With transition-state theory on rev-vdW-DF2//r2SCAN+rVV10, we obtain for the reaction O-WF5* + MeOH → O-WF4(OMe)* + HF (co-reactant's ligand exchange; following O-H* + WF6 → O-WF5* + HF; the grafted W is bonded to one O of the surface) on α-cristobalite SiO2(101) with 4.9 single silanols per nm² (1.63 nm² cell) (remark: r2SCAN+rVV10 missed its lab check on barriers) a log10(r/s⁻¹) per free site from the gas at 1 Torr and 100 °C of -1.8, a log10(r/s⁻¹) per free site from the gas at 1 Torr and 200 °C of -1.6, a log10(r/s⁻¹) per free site from the gas at 1 Torr and 300 °C of -1.4, a log10(r/s⁻¹) per free site from the gas at 1 Torr and 400 °C of -1.2, a log_10 k(100 °C) for barrier crossing by the adsorbed reactant (k in s⁻¹) of -0.9 and a log_10 k(200 °C) for barrier crossing by the adsorbed reactant (k in s⁻¹) of 1.4.